DFT results

CsFeCl4 (Pnma) by r2SCAN+U+rVV10 => maximum local magnetic moment 3.90 μ_B, magnetisation μ0M 0.00 T, magnetic energy difference ΔE = E_other − EFM (lowest-energy other order) -6 meV per magnetic atom
Zr4Co2N (Fd-3m) by r²SCAN => mean atomic volume 16 Å³ per atom
TiSi2O6 (C2/c) by HSEsol => calculated smallest valence-to-conduction band separation at the same k-point 5.39 eV, density 3.23 g cm⁻³
potassium metathioborate (R-3c) by r2SCAN+rVV10 => density 1.98 g cm⁻³, energy above the convex hull of competing phases -45 meV atom⁻¹, cohesion energy 4.35 eV/atom
FeMoSi (210) (Pnma) by r²SCAN => E_vac − EF 4.8 eV
CaFeF5 (P21/c) by PBEsol with ACBN0's U's => average ACBN0 Hubbard U on the p orbitals of the most electronegative anion 9.7 eV
AlHg2AgTe4 (001) (I-42m) by band alignment in G0W0 (on r2SCAN's bands) => ionisation energy of the most stable surface (G₀W₀) 5.71 eV, depth of the G0W0 quasiparticle conduction band edge below the vacuum level 4.71 eV
Mg5Se4S (Immm) by the study of doping limits (r2SCAN+rVV10, against HSE06's band edges) => depth of the n-type pinning level below the bottom of the conduction band -0.20 eV, p-type Fermi-level pinning energy above the valence-band maximum -0.16 eV